Computed values

CaMnF₅ (space group C2/c); r2SCAN+U; maximum sphere-projected spin moment: 3.25 Bohr magnetons; energy by which the best altermagnetic configuration is favored over the best non-altermagnetic one: 0.0 meV per magnetic atom
Ti2In5 (space group P4/mbm); r2SCAN meta-GGA; maximum sphere-projected spin moment: 0.81 Bohr magnetons; average spin splitting within 1 eV below the valence band maximum: 0.040 eV; average spin splitting in the lowest 1 eV of unoccupied states: 0.042 eV; maximum current spin polarization: 11 %; energy by which the best altermagnetic configuration is favored over the best non-altermagnetic one: 5.5 meV per magnetic atom
AgAu₂F₈ (space group P-1); r2SCAN+rVV10; maximum sphere-projected spin moment: 0.53 Bohr magnetons
La₄GeBi (space group P2₁/m); r2SCAN meta-GGA; maximum sphere-projected spin moment: 0.25 Bohr magnetons; energy by which the best altermagnetic configuration is favored over the best non-altermagnetic one: -27 meV per magnetic atom
MnSc2ZrS6 (space group R3); r2SCAN meta-GGA; maximum sphere-projected spin moment: 4.29 Bohr magnetons
AgMnTaS4 (space group Imma); r2SCAN meta-GGA; maximum sphere-projected spin moment: 4.13 Bohr magnetons; average spin splitting within 1 eV below the valence band maximum: 0.126 eV; average spin splitting in the lowest 1 eV of unoccupied states: 0.090 eV; maximum current spin polarization: 48 %; energy by which the best altermagnetic configuration is favored over the best non-altermagnetic one: 2.9 meV per magnetic atom
CaRhO₃ (space group P6₃22); r2SCAN meta-GGA; maximum sphere-projected spin moment: 0.56 Bohr magnetons
VPd₆Cu₅ (space group Cmmm); r2SCAN meta-GGA; maximum sphere-projected spin moment: 1.38 Bohr magnetons